Within HSE06, Y₂LiSi₂ in P4/mbm is found to have a near-Fermi-level density of states (DOS, window half-width ≈ 0.2 eV) of 0.456 states/eV per atom.